We ran DFT (r2SCAN) on a nearest-neighbor In_{Hf}–F_{i} pair in monoclinic HfO2 [P21/c] (remark: In_Hf–F_i(0) can rearrange into a lower defect; the host may rearrange around In_Hf–F_i(0); In_Hf–F_i can rearrange into a lower defect; the host may rearrange around F_i(0); F_i can rearrange into a lower defect) and found that its binding energy (In_{Hf}^{0} + F_{i}^{0} → (In_{Hf}-F_{i})^{0}, energy released on pairing) is 1.24 eV.